gaseous VBr2 was studied in r²SCAN-D4//PBE0-D3(BJ), where its energy of the broken-symmetry doublet relative to the quartet equals 78.8 kJ/mol.
Within ωB97M(2)//PBE0-D3(BJ), gaseous CoCl2(NMe3) is found to have an energy of the broken-symmetry doublet relative to the quartet of 64.6 kJ/mol.
Within PBE0-D3(BJ), gaseous Cr(mmp)3 (mmp: 1-methoxy-2-methyl-2-propoxo) is found to have an energy of the broken-symmetry doublet relative to the quartet of 84.9 kJ/mol.
Within ωB97M(2)//PBE0-D3(BJ), gaseous Ti(NMe2) is found to have an energy of the broken-symmetry doublet relative to the quartet of 19.6 kJ/mol.
gaseous CoCl2(AsH3) was studied in ωB97M(2)//PBE0-D3(BJ), where its energy of the broken-symmetry doublet relative to the quartet equals 41.1 kJ/mol.
gaseous MoOBr was studied in ωB97M(2)//PBE0-D3(BJ), where its energy of the broken-symmetry doublet relative to the quartet equals 46.2 kJ/mol.
gaseous Mo(iPr-amd)3 (iPr-amd: N,N'-diisopropylacetamidinato) was studied in r²SCAN-D4//PBE0-D3(BJ), where its energy of the broken-symmetry doublet relative to the quartet equals 83.6 kJ/mol.
gaseous CoCl2(SMe2) was studied in PBE0-D3(BJ), where its energy of the broken-symmetry doublet relative to the quartet equals 71.7 kJ/mol.
gaseous CoCl2(NHMe2) was studied in PBE0-D3(BJ), where its energy of the broken-symmetry doublet relative to the quartet equals 72.4 kJ/mol.
gaseous MoOCl was studied in r²SCAN-D4//PBE0-D3(BJ), where its energy of the broken-symmetry doublet relative to the quartet equals 44.7 kJ/mol.
Within ωB97M(2)//PBE0-D3(BJ), gaseous CoCl2(PMe3) (remark: a ground state's spin is unsure) is found to have an energy of the broken-symmetry doublet relative to the quartet of -5.7 kJ/mol.
gaseous ReF4 was studied in r²SCAN-D4//PBE0-D3(BJ), where its energy of the broken-symmetry doublet relative to the quartet equals 15.0 kJ/mol.
gaseous MoCl3 was studied in ωB97M-V//PBE0-D3(BJ), where its energy of the broken-symmetry doublet relative to the quartet equals 62.2 kJ/mol.
gaseous TiF was studied in ωB97M-V//PBE0-D3(BJ), where its energy of the broken-symmetry doublet relative to the quartet equals 25.1 kJ/mol.
gaseous NbF2 was studied in r²SCAN-D4//PBE0-D3(BJ), where its energy of the broken-symmetry doublet relative to the quartet equals 48.2 kJ/mol.
Within r²SCAN-D4//PBE0-D3(BJ), gaseous WBr3 is found to have an energy of the broken-symmetry doublet relative to the quartet of 43.6 kJ/mol.
gaseous CrBr3 was studied in r²SCAN-D4//PBE0-D3(BJ), where its energy of the broken-symmetry doublet relative to the quartet equals 62.8 kJ/mol.
Within r²SCAN-D4//PBE0-D3(BJ), gaseous RhF4 is found to have an energy of the broken-symmetry doublet relative to the quartet of 56.2 kJ/mol.